Crystal  Space group  Functional  Net moment [μB/atom]
La2SnSe  I41/amd  r2SCAN+rVV10  0.00
Rb₂TeSe₄  C2/m  r2SCAN+rVV10  0.00
Ca2VO3  C2/m  r2SCAN+U  0.00
Ac2Ge2Te  Cmmm  r2SCAN+rVV10  0.00
Cd₃AsI₃  Pnma  r2SCAN+rVV10  0.00
Y₂MgZrO₆  P2₁/c  DFT (r2SCAN)  0.00
La₄Cu₂O  I4/mmm  DFT (r2SCAN)  0.00
Mo₄N₃  P6₃/mmc  DFT (r2SCAN)  0.00
germanium ditelluride (GeTe₂)  Ibam  rev-vdW-DF2  0.00
Li₈Sb₂Te  Immm  DFT (r2SCAN)  0.00
La₁₂Ni₆Zn  Im3̄  DFT (r2SCAN)  0.00
Ti₅Pb₃  Cmcm  DFT (r2SCAN)  0.00